Calculated properties

Q: What does r²SCAN give for Na2TiO3 (space group P-1)?
A: The formation energy is -2.66 eV atom⁻¹.
Experiment gives Na2TiO3 (phase not stated) a formation enthalpy of -1591.2 kJ/mol (298 K).